Q: What does r2SCAN meta-GGA give for monoclinic ordered RhSb0.25As0.75 (space group #6)?
A: The average Rh Bader charge is -0.19 e, the average Sb Bader charge is 0.56 e and the average As Bader charge is 0.07 e.